Calculated properties

Crystal & Symmetry & System & Method & Remark & Result \\
\hline
zinc-blende gallium monoarsenide & F-43m, No. 216 & point defect Mg$_\text{Ga}$, charge -1, no free-carrier scattering, 1e20 defects/cm³ & PBEsol (partly with r2SCAN force constants) + T-matrix and Boltzmann transport & the same calculation in r2SCAN missed its lab check on dopants that give free carriers; the defect's scattering is probably a little low & lattice thermal conductivity at 300 K (free paths limited by boundaries to 20 nm) 5.36 W/(m K); lattice thermal conductivity at 300 K (free paths limited by boundaries to 100 nm) 10.6 W/(m K); lattice thermal conductivity at 300 K (free paths limited by boundaries to 1000 nm) 18.3 W/(m K) \\
4H-carborundum & P6$_3$mc, No. 186 & point defect Mo$_\text{C}$, 4H polytype, hexagonal (h) C site, charge +2, Mo relaxed off the site, like an interstitial beside a vacancy, no free-carrier scattering, averaged over directions & HSE06 (partly with r2SCAN force constants) + T-matrix and Boltzmann transport & the same calculation in r2SCAN missed its lab check on dopants that give free carriers; the defect's scattering is probably a little low; from a small supercell, whose images affect the defect strongly & lattice thermal conductivity at 300 K (1e17 defects/cm³) 468 W/(m K); lattice thermal conductivity at 300 K (1e18 defects/cm³) 439 W/(m K); lattice thermal conductivity at 300 K (1e19 defects/cm³) 305 W/(m K); lattice thermal conductivity at 300 K (1e20 defects/cm³) 127 W/(m K) \\
wurtzite zinc monoxide & P6$_3$mc, No. 186 & point defect La$_\text{Zn}$, charge +1, no free-carrier scattering, 1e20 defects/cm³, averaged over directions & r2SCAN + T-matrix and Boltzmann transport & this method missed its lab check on dopants that give free carriers & lattice thermal conductivity at 300 K (with only the defect's mass change) 36.9 W/(m K) \\
sapphire (aluminum(III) oxide) & - & point defect P$_\text{O}$, charge +5, P relaxed off the site, like an interstitial beside a vacancy, no free-carrier scattering, 1e20 defects/cm³, averaged over directions & HSE06 (partly with r2SCAN force constants) + T-matrix and Boltzmann transport & the same calculation in r2SCAN missed its lab check on dopants that give free carriers; the defect's scattering is probably a little low & lattice thermal conductivity at 300 K (with only the defect's force-constant change) 23.4 W/(m K) \\
corundum-type gallium sesquioxide & - & point defect Fe$_\text{i}$, charge +2, 4 unpaired electrons, no free-carrier scattering, averaged over directions & PBEsol (partly with r2SCAN force constants) + T-matrix and Boltzmann transport & the same calculation in r2SCAN missed its lab check on dopants that give free carriers; the defect's scattering is probably a little low; leaves out scattering by the defect's spin or reorientation & lattice thermal conductivity at 300 K (1e17 defects/cm³) 15.2 W/(m K); lattice thermal conductivity at 300 K (1e18 defects/cm³) 15.2 W/(m K); lattice thermal conductivity at 300 K (1e19 defects/cm³) 14.6 W/(m K); lattice thermal conductivity at 300 K (1e20 defects/cm³) 11.5 W/(m K); lattice thermal conductivity at 300 K (1e21 defects/cm³) 6.09 W/(m K) \\
ZnInGaO4 & R3m & Na on In's site, ordered model, charge -2, no free-carrier scattering, 1e20 defects/cm³, averaged over directions & r2SCAN + T-matrix and Boltzmann transport & this method missed its lab check on dopants that give free carriers; the defect's scattering is probably a little low; the change in the bonds probably reaches beyond the atoms calculated; the real, disordered material conducts heat much less well & lattice thermal conductivity at 300 K (with only the defect's force-constant change) 19.9 W/(m K) \\
rock-salt magnesium monoxide & - & point defect C$_\text{Mg}$, charge -2, 2 unpaired electrons, C relaxed off the site, like an interstitial beside a vacancy, no free-carrier scattering, 1e20 defects/cm³ & HSE06 (partly with r2SCAN force constants) + T-matrix and Boltzmann transport & the same calculation in r2SCAN missed its lab check on dopants that give free carriers; leaves out scattering by the defect's spin or reorientation & lattice thermal conductivity at 300 K (with only the defect's mass change) 52.6 W/(m K) \\
wurtzite aluminium nitride & - & point defect Fe$_\text{Al}$, charge -1, 4 unpaired electrons, no free-carrier scattering, averaged over directions & r2SCAN + T-matrix and Boltzmann transport & this method missed its lab check on dopants that give free carriers; the defect's scattering is probably a little low; leaves out scattering by the defect's spin or reorientation & lattice thermal conductivity at 300 K (1e17 defects/cm³) 343 W/(m K); lattice thermal conductivity at 300 K (1e18 defects/cm³) 334 W/(m K); lattice thermal conductivity at 300 K (1e19 defects/cm³) 280 W/(m K); lattice thermal conductivity at 300 K (1e20 defects/cm³) 153 W/(m K); lattice thermal conductivity at 300 K (1e21 defects/cm³) 56.7 W/(m K) \\
diamond cubic Si & Fd-3m & interstitial N, charge +1, no free-carrier scattering & PBEsol (partly with r2SCAN force constants) + T-matrix and Boltzmann transport & the same calculation in r2SCAN missed its lab check on dopants that give free carriers; rough, as it's largely extrapolated to long waves; from a small supercell, whose images affect the defect strongly; rough, as an atom is too loosely held to be harmonic & lattice thermal conductivity at 300 K (1e21 defects/cm³) 20.1 W/(m K) \\
wurtzite GaN & P63mc & F on N's site, charge +2, no free-carrier scattering, 1e20 defects/cm³ & r2SCAN + T-matrix and Boltzmann transport & this method missed its lab check on dopants that give free carriers; the defect's scattering is probably a little low & lattice thermal conductivity at 300 K (perpendicular to c) 120 W/(m K); lattice thermal conductivity at 300 K (along c) 113 W/(m K) \\
AlSb (aluminium antimonide) & F-43m, No. 216 & point defect N$_\text{Sb}$, neutral, 1e20 defects/cm³ & HSE06 (partly with r2SCAN force constants) + T-matrix and Boltzmann transport & the same calculation in r2SCAN missed its lab check & lattice thermal conductivity at 300 K (free paths limited by boundaries to 20 nm) 3.94 W/(m K); lattice thermal conductivity at 300 K (free paths limited by boundaries to 100 nm) 7.97 W/(m K); lattice thermal conductivity at 300 K (free paths limited by boundaries to 1000 nm) 16.0 W/(m K) \\
germanium-I & - & point defect Ru$_\text{Ge}$, neutral & HSE06 (partly with r2SCAN force constants) + T-matrix and Boltzmann transport & the same calculation in r2SCAN missed its lab check; from a small supercell, whose images affect the defect strongly & lattice thermal conductivity at 300 K (1e17 defects/cm³) 66.5 W/(m K); lattice thermal conductivity at 300 K (1e18 defects/cm³) 66.2 W/(m K); lattice thermal conductivity at 300 K (1e19 defects/cm³) 63.6 W/(m K); lattice thermal conductivity at 300 K (1e20 defects/cm³) 51.2 W/(m K); lattice thermal conductivity at 300 K (1e21 defects/cm³) 29.1 W/(m K) \\
beta-trisilicon tetranitride & - & point defect C$_\text{Si}$, charge -2, C relaxed off the site, no free-carrier scattering, 1e20 defects/cm³, averaged over directions & r2SCAN + T-matrix and Boltzmann transport & this method missed its lab check on dopants that give free carriers; the defect's scattering is probably a little low; this method makes the pure crystal's conductivity far too high & lattice thermal conductivity at 300 K (free paths limited by boundaries to 20 nm) 18.0 W/(m K); lattice thermal conductivity at 300 K (free paths limited by boundaries to 100 nm) 36.7 W/(m K); lattice thermal conductivity at 300 K (free paths limited by boundaries to 1000 nm) 72.0 W/(m K) \\
cubic diamond (carbon) & - & Mn substitutional, charge -1, no free-carrier scattering & HSE06 (partly with r2SCAN force constants) + T-matrix and Boltzmann transport & the same calculation in r2SCAN missed its lab check on dopants that give free carriers; rough, as it's largely extrapolated to long waves; from a small supercell, whose images affect the defect strongly & lattice thermal conductivity at 300 K (1e21 defects/cm³) 216 W/(m K) \\
monoclinic hafnium(IV) oxide & P2$_1$/c, No. 14 & point defect Y$_\text{Hf}$, charge -1, no free-carrier scattering, averaged over directions & PBEsol (partly with r2SCAN force constants) + T-matrix and Boltzmann transport & the same calculation in r2SCAN missed its lab check on dopants that give free carriers; the defect's scattering is probably a little low; the host's anharmonic force constants fit less well than usual & lattice thermal conductivity at 300 K (1e17 defects/cm³) 13.1 W/(m K); lattice thermal conductivity at 300 K (1e18 defects/cm³) 13.1 W/(m K); lattice thermal conductivity at 300 K (1e19 defects/cm³) 13.0 W/(m K); lattice thermal conductivity at 300 K (1e20 defects/cm³) 12.3 W/(m K); lattice thermal conductivity at 300 K (1e21 defects/cm³) 9.00 W/(m K) \\
c-boron nitride & - & point defect F$_\text{N}$, charge +1, 1 unpaired electron, no free-carrier scattering & r2SCAN + T-matrix and Boltzmann transport & this method missed its lab check on dopants that give free carriers; the defect's scattering is probably a little low; leaves out scattering by the defect's spin or reorientation; rough, as an atom is too loosely held to be harmonic & lattice thermal conductivity at 300 K (1e17 defects/cm³) 794 W/(m K); lattice thermal conductivity at 300 K (1e18 defects/cm³) 772 W/(m K); lattice thermal conductivity at 300 K (1e19 defects/cm³) 657 W/(m K); lattice thermal conductivity at 300 K (1e20 defects/cm³) 319 W/(m K); lattice thermal conductivity at 300 K (1e21 defects/cm³) 69.3 W/(m K) \\